Calculated properties

| Formula | Space group | System | Functional | Remark | Result |
|---|---|---|---|---|---|
| S4N4 | I-42m | (321) surface | r²SCAN | - | surface energy σ 0.02 J/m² |
| triclinic CrO₆Zr₂ | P1̄, No. 2 | - | r²SCAN+U | - | bulk modulus K 222 GPa |
| tetragonal HfMoN | P4/nmm, No. 129 | - | r²SCAN | - | width of the spectral range with hyperbolic behavior 0.00 eV; CIELAB chroma C*ab 9; L* colour parameter 70; a* (+ red, − green) 6; b* component in CIE L*a*b* color space -6; lowest plasma energy ħω_p over all polarisations 4.40 eV |
| orthorhombic IrLi₃ | Pnma, No. 62 | (011) facet | r²SCAN | - | surface energy σ 0.52 J/m² |
| MgTiMoSe4 | Cm | - | r²SCAN | the magnetic order is undecided | maximum local magnetic moment 0.13 μB; saturation magnetization 0.02 T; spin polarization ratio at the Fermi energy (absolute value) 16 %; E(lowest non-FM order) − E(FM) 0.0 meV per magnetic atom |
| hexagonal C₃Nb₄Si | P6₃/mmc, No. 194 | (202̄1) facet | r²SCAN+rVV10 | - | surface energy σ 2.54 J/m² |
| rhombohedral magnesium cyanamide | R3̄m, No. 166 | - | HSE06+D3 | - | volume per atom 10.6 A^3/atom |
| chalcopyrite As₂BeSn | - | - | Boltzmann equation in r²SCAN+rVV10 | - | Wigner coherence term as a fraction of the total lattice thermal conductivity at 300 K (r2SCAN, Boltzmann transport) 0.46 %; ratio of largest to smallest principal lattice thermal conductivity at 300 K from the phonon Boltzmann equation at the r²SCAN level 1.14; r2SCAN BTE phonon thermal conductivity κph in the direction of poorest heat conduction at 300 K 22.99 W m-1 K-1; ⟨Γ/ω⟩ (phonon BTE, r2SCAN, 300 K) 0.28 %; isotropic average of the lattice thermal conductivity tensor at 300 K (Boltzmann transport, r2SCAN meta-GGA) 25.18 W m-1 K-1; orientationally averaged lattice contribution to the thermal conductivity for a crystallite size of 20 nm at 300 K (vdW-corrected r2SCAN) 3.84 W m-1 K-1 |